First-principles data

With optB86b-vdW, we obtain for BPSe<sub>4</sub> (I-4, no. 82) a calculated band-gap energy of 1.2 eV.

Calculations on TiPt2Zn2 (C2/m) with r2SCAN meta-GGA yield a calculated band-gap energy of 0.0 eV.

Calculations on 3R-MoTe<sub>2</sub> (R3m, no. 160) with HSE06 hybrid DFT yield a calculated band-gap energy of 1.3 eV. Experiment gives MoTe2 (phase not stated) a band gap of 1.0 eV (layer-type structure).

Calculations on a (11-20) film of ScAuIn (about 9 Å thick, with Al for the outermost In) with HSE06 hybrid DFT yield a calculated band-gap energy of 0.0 eV.

With PBEsol+SOC, we obtain for the Er-Au-In compound ErAu<sub>2</sub>In (Fm-3m, no. 225) a calculated band-gap energy of 0.0 eV.

With HSE06 hybrid DFT, we obtain for the (110) face of scandium sulfide (Sc<sub>5</sub>S<sub>2</sub>) (C2/c, no. 15) (film thickness 11.0 Å) a calculated band-gap energy of 0.0 eV.

Calculations on the (100) face of Cu<sub>2</sub>HgSiS<sub>4</sub> (I-42m, no. 121) (film thickness 13.5 Å) with HSEsol+SOC (remark: doubtful: the gap is so narrow that the bands may be crossed or inverted) yield a calculated band-gap energy of 0.1 eV.

Calculations on the (001) face of potassium mercury chloride (K<sub>2</sub>HgCl<sub>4</sub>) (C2/m, no. 12) (film thickness 6.9 Å) with SCAN+rVV10 yield a calculated band-gap energy of 3.5 eV.

Calculations on the (11-20) face of yttrium nitride (Y<sub>4</sub>N<sub>3</sub>) (R-3m, no. 166) (film thickness 6.9 Å) with HSE06 hybrid DFT yield a calculated band-gap energy of 0.0 eV.

Calculations on titanium aluminum oxide (Ti<sub>6</sub>Al<sub>2</sub>O) (P-3m1, no. 164) with TASK yield a calculated band-gap energy of 0.0 eV.

With HSE06 hybrid DFT, we obtain for the (100) face of Ti-Pt-Ni compound Ti<sub>2</sub>PtNi<sub>2</sub> (P4/mbm, no. 127) (film thickness 13.4 Å) a calculated band-gap energy of 0.0 eV.

With HSE12s, we obtain for the (010) face of Ti-Ru compound Ti<sub>3</sub>Ru (Cmcm, no. 63) (film thickness 8.8 Å) a calculated band-gap energy of 0.0 eV.